Computed values

MnFe₂ZnN (space group P4/mmm), -1% isotropic strain within the (110) plane
functional: GGA-PBEsol
density of states within about 0.2 eV of the Fermi energy: 0.788 states/eV per atom
DOS spin polarization near EF: -11.19 %
maximum atom-resolved spin moment: 1.229 μ_B
strain energy per atom: 2.622 meV atom⁻¹
mean biaxial stress (tension positive): -4.275 GPa

K3MgCoBiO6 (space group C2)
functional: GGA-PBEsol
magnetic moment: 0.25 μB/atom